compound, system, theory, remark, result
amorphous In-Ga-Zn oxide (In:Ga:Zn = 3:1:1), "O atom (bonded to 2 In, 1 Ga and 1 Zn; 3.17 Å from the defect) at interstitial H (charge -1; as H on metal; nearest metals Zn at 1.6 Å, In at 2.0 Å, In at 2.7 Å, Ga at 3.1 Å and In at 3.4 Å)", r2SCAN meta-GGA, "not checked against measurements; a learned potential made the glass; usually not the lowest form at this charge; without the cell's charged background, about 0.2 eV higher per unit of positive charge; with the core hole its sign may differ", initial-state O 1s binding-energy shift (relative to its element's mean in the defect-free film) -0.14 eV; initial-state O 1s binding-energy shift (relative to the same atom without the defect) -0.06 eV
the reaction AlI4* → AlI3* + I* on Al-terminated D023-ZrAl3(110), -, harmonic transition-state theory on rev-vdW-DF2, "this method missed its lab check on barriers; no saddle, as the path falls straight to the products", "log10 of the forward rate constant in s⁻¹ (200 °C) 12.3; log10 of the forward rate constant in s⁻¹ (300 °C) 12.4; log10 of the forward rate constant in s⁻¹ (400 °C) 12.4; log10 of the backward rate constant in s⁻¹ (300 °C, per site at unit coverages) 0.4"